Calculated properties

Compound; Case; Theory; Remark; Result
the gas-phase reaction Al(dmap)(CH3)2 → Al(CH3N(CH2)CH2CH(CH3)O)(CH3) + CH4; dmap: 1-dimethylamino-2-propoxide; optB88-vdW//PBE0-D3(BJ); the same calculation in ωB97M-V missed its lab check on main-group barriers; ΔH‡_298 (single step) 223.0 kJ mol⁻¹
gas-phase reaction Zn(OMe)2 + H2S → Zn(OMe)(SH) + MeOH; -; r²SCAN-D4//PBE0-D3(BJ); "not checked against measurements; the reactants first form a complex; the barrier from the reactants' complex may be much higher"; enthalpy of activation at 298 K (one step, relative to separated reactants) -33.9 kJ mol⁻¹
gas-phase reaction Nb(OMe)5 + H2O → Nb(OH)(OMe)4 + MeOH; -; r²SCAN-D4//PBE0-D3(BJ); "not checked against measurements; the saddle lies below the separated products; the reactants first form a complex; the barrier from the reactants' complex may be much higher"; enthalpy of activation at 298 K (one step, relative to separated reactants) -28.3 kJ mol⁻¹
gas-phase reaction Ru(cymene) + Si(OH)(NH2)3 → RuH(OSi(NH2)3)(cymene); "second reactant: a molecular model of a silanol on nitride; surface modeled: silicon nitride; cymene: p-cymene"; PW6B95-D3(BJ)//ωB97X-D3(BJ) (ωB97X-V for some structures); "not checked against measurements; another of the model's groups binds in the highest saddle, which may lie too low"; TS enthalpy relative to isolated reactants (triplet surface, T = 298 K) -15.2 kJ mol⁻¹